{"formula": "Y2O3(111) (bixbyite, clean surface)", "case": "surface Y atom (bonded to 6 O; 1.0 Å below the surface's top heavy atom; one of 4 alike)", "xc": "HSE06 ΔSCF on r²SCAN+rVV10 geometries", "remark": "its lab check passed, but had no case like this; its calibration, in a metal, may not carry over; less sure for a transition metal in a compound", "core-level Y 3d5/2 binding energy (from the vacuum level, calibrated to one measured line) [eV]": 160.49}